DFT results

With PET-OMat-S (machine-learned potential), we obtain for HfTi2NiSi4 (space group Pm, #6) an energy of formation of -0.51 eV/atom.

With PBE, we obtain for Ca3AsSb (space group Pmm2, #25) an energy of formation of -0.92 eV/atom.

Calculations on NbSi3C2Ge2 (space group Amm2) with r2SCAN yield an energy of formation of 0.28 eV/atom.

With r2SCAN, we obtain for Hf3Pt2Si3 (space group Cmcm, #63) (remark: doubtful: it includes the strain energy of another functional's geometry) an energy of formation of -1.06 eV/atom.